Compound	System	Method	Remark	Result
gaseous TeOCl	name: chlorooxotellurium	ωB97X-D3(BJ)	-	charge on the Te atom from Hirshfeld population analysis (HPA) 0.50 e; charge on the O atom from Hirshfeld population analysis (HPA) -0.35 e; charge on the Cl atom from Hirshfeld population analysis (HPA) -0.15 e; unpaired spin population on tellurium from Hirshfeld analysis 0.57; unpaired spin population on oxygen from Hirshfeld analysis 0.38; unpaired spin population on chlorine from Hirshfeld analysis 0.05
gaseous Te(iPr)Cl	name: chloro(isopropyl)tellurium	ωB97X-D3(BJ)	-	charge on the Te atom from Hirshfeld population analysis (HPA) 0.17 e; Hirshfeld charge q(iPr) -0.01 e; charge on the Cl atom from Hirshfeld population analysis (HPA) -0.16 e
gaseous Te(NMe2)2⁻	doublet, anion of: bis(dimethylamido)tellurium	ωB97X-D3(BJ)	-	charge on the Te atom from Hirshfeld population analysis (HPA) -0.12 e; net Hirshfeld charge of each dimethylamido group -0.44 e; unpaired spin population on tellurium from Hirshfeld analysis 0.51; Hirshfeld spin population ρ_s of each NMe₂ ligand 0.24
gaseous TeO(OH)	name: hydroxooxotellurium	ωB97X-D3(BJ)	-	charge on the Te atom from Hirshfeld population analysis (HPA) 0.54 e; net Hirshfeld charge on the single-atom oxygen ligand of the central tellurium -0.40 e; Hirshfeld charge on the hydroxyl group -0.14 e; unpaired spin population on tellurium from Hirshfeld analysis 0.61; integrated spin density on the monoatomic O ligand of the central Te (Hirshfeld partitioning) 0.33; Hirshfeld spin population on the hydroxo ligand 0.07
gaseous Te(tBu)2	name: bis(tert-butyl)tellurium	ωB97X-D3(BJ)	-	charge on the Te atom from Hirshfeld population analysis (HPA) 0.04 e; Hirshfeld charge on each tert-butyl ligand -0.02 e
gaseous Te(OEt)2⁺	doublet, cation of: diethoxotellurium	ωB97X-D3(BJ)	-	charge on the Te atom from Hirshfeld population analysis (HPA) 0.81 e; least positive Hirshfeld charge on one ethoxo ligand 0.08 e; most positive Hirshfeld charge on one ethoxo ligand 0.11 e; unpaired spin population on tellurium from Hirshfeld analysis 0.69; lowest Hirshfeld spin population on one ethoxo ligand 0.14; highest Hirshfeld spin population on one ethoxo ligand 0.17
gaseous Te(NH2)(NEtMe)	name: amido(ethylmethylamido)tellurium	ωB97X-D3(BJ)	-	charge on the Te atom from Hirshfeld population analysis (HPA) 0.23 e; stockholder (Hirshfeld) charge on the amido ligand -0.10 e; Hirshfeld partial charge on the ethylmethylamino group -0.13 e
gaseous TeO(OH)2⁺	doublet, cation of: dihydroxooxotellurium	ωB97X-D3(BJ)	-	charge on the Te atom from Hirshfeld population analysis (HPA) 1.04 e; net Hirshfeld charge on the single-atom oxygen ligand of the central tellurium -0.07 e; minimum q_Hirshfeld among the OH ligands 0.01 e; most positive Hirshfeld (stockholder) charge on a coordinated OH group 0.02 e; unpaired spin population on tellurium from Hirshfeld analysis 0.04; integrated spin density on the monoatomic O ligand of the central Te (Hirshfeld partitioning) 0.92
gaseous TeH⁺	triplet, cation of: tellurium monohydride	ωB97X-D3(BJ)	-	charge on the Te atom from Hirshfeld population analysis (HPA) 0.90 e; charge on the H atom from Hirshfeld population analysis (HPA) 0.10 e; unpaired spin population on tellurium from Hirshfeld analysis 1.98; unpaired spin population on hydrogen from Hirshfeld analysis 0.03
gaseous TeOF2	name: difluorooxotellurium	ωB97X-D3(BJ)	-	charge on the Te atom from Hirshfeld population analysis (HPA) 0.81 e; charge on the O atom from Hirshfeld population analysis (HPA) -0.40 e; Hirshfeld atomic charge of each F -0.21 e
gaseous Te(CF3)Cl	name: chloro(trifluoromethyl)tellurium	ωB97X-D3(BJ)	-	charge on the Te atom from Hirshfeld population analysis (HPA) 0.21 e; Hirshfeld charge on the CF₃ group -0.09 e; charge on the Cl atom from Hirshfeld population analysis (HPA) -0.12 e
gaseous TeEt2⁻	doublet, in loosely held pieces, anion of: diethyltellurium	ωB97X-D3(BJ)	the ion is at best metastable	charge on the Te atom from Hirshfeld population analysis (HPA) -0.65 e; unpaired spin population on tellurium from Hirshfeld analysis 0.00
gaseous TeF3⁺	singlet, cation of: tellurium trifluoride	ωB97X-D3(BJ)	-	charge on the Te atom from Hirshfeld population analysis (HPA) 1.24 e; Hirshfeld atomic charge of each F -0.08 e
gaseous TeH(NMe2)⁺	doublet, cation of: (dimethylamido)hydridotellurium	ωB97X-D3(BJ)	-	charge on the Te atom from Hirshfeld population analysis (HPA) 0.57 e; net Hirshfeld charge on the single-atom hydrogen ligand of the central tellurium 0.06 e; sum of Hirshfeld atomic charges in the dimethylamido ligand 0.37 e; unpaired spin population on tellurium from Hirshfeld analysis 0.44; integrated spin density on the monoatomic H ligand of the central Te (Hirshfeld partitioning) 0.01; Hirshfeld spin density on the NMe2 ligand 0.55
gaseous TeO2F2	name: difluorodioxotellurium	ωB97X-D3(BJ)	-	charge on the Te atom from Hirshfeld population analysis (HPA) 0.98 e; Hirshfeld atomic charge of each O -0.33 e; Hirshfeld atomic charge of each F -0.15 e
gaseous Te(iPr)⁺	triplet, cation of: isopropyltellurium	ωB97X-D3(BJ)	-	charge on the Te atom from Hirshfeld population analysis (HPA) 0.75 e; Hirshfeld charge q(iPr) 0.25 e; unpaired spin population on tellurium from Hirshfeld analysis 1.86; Hirshfeld spin population on the isopropyl ligand 0.14
gaseous TeS2	name: tellurium disulfide	ωB97X-D3(BJ)	-	charge on the Te atom from Hirshfeld population analysis (HPA) 0.40 e; Hirshfeld atomic charge of each S -0.20 e
gaseous Te(SMe)2	name: bis(methanethiolato)tellurium	ωB97X-D3(BJ)	-	charge on the Te atom from Hirshfeld population analysis (HPA) 0.13 e; Hirshfeld charge on each methanethiolato ligand -0.06 e
gaseous TeHMe⁻	doublet, in loosely held pieces, anion of: hydrido(methyl)tellurium	ωB97X-D3(BJ)	the ion is at best metastable	charge on the Te atom from Hirshfeld population analysis (HPA) -0.83 e; unpaired spin population on tellurium from Hirshfeld analysis 0.00
gaseous TeI3	name: tellurium triiodide	ωB97X-D3(BJ)	-	charge on the Te atom from Hirshfeld population analysis (HPA) 0.28 e; least positive Hirshfeld partial charge among the iodine atoms -0.14 e; maximum I partial atomic charge (Hirshfeld) 0.00 e; unpaired spin population on tellurium from Hirshfeld analysis 0.40; lowest Hirshfeld spin population on a single I atom 0.03; highest Hirshfeld spin population among the iodine atoms 0.28
gaseous Te(vinyl)	name: vinyltellurium	ωB97X-D3(BJ)	-	charge on the Te atom from Hirshfeld population analysis (HPA) 0.04 e; Hirshfeld partial charge on the CH=CH2 group -0.04 e; unpaired spin population on tellurium from Hirshfeld analysis 0.86; Hirshfeld α − β electron population of the CH=CH₂ ligand 0.14
gaseous TeS2⁺	doublet, rearranged, cation of: tellurium disulfide	ωB97X-D3(BJ)	-	charge on the Te atom from Hirshfeld population analysis (HPA) 0.71 e; Hirshfeld atomic charge of each S 0.14 e; unpaired spin population on tellurium from Hirshfeld analysis 0.80; Hirshfeld ρ_s per S atom 0.10
gaseous TeMe⁺	triplet, cation of: methyltellurium	ωB97X-D3(BJ)	-	charge on the Te atom from Hirshfeld population analysis (HPA) 0.81 e; q_Hirshfeld(CH₃) 0.19 e; unpaired spin population on tellurium from Hirshfeld analysis 1.88; Hirshfeld spin population on the methyl ligand 0.12
gaseous TeMe(SH)	name: methyl(sulfanyl)tellurium	ωB97X-D3(BJ)	-	charge on the Te atom from Hirshfeld population analysis (HPA) 0.10 e; q_Hirshfeld(CH₃) -0.03 e; SH group Hirshfeld charge -0.08 e